Computed values

Ba2 Ca1 Pt1 Sr1 [P4/mmm, No. 123] by DFT (r2SCAN) → bandwidth of hyperbolic dispersion 0.00 eV, mean ε2 over 800–2500 nm (interband only, no Drude term) 23
Ba1 Ge1 Ni1 [Pnma, No. 62] by DFT (r2SCAN) → elastic stiffness C11 65.4 GPa, elastic stiffness C12 17.2 GPa, elastic stiffness C13 33.1 GPa, elastic stiffness C22 150 GPa, elastic stiffness C23 20.6 GPa, elastic stiffness C33 74.7 GPa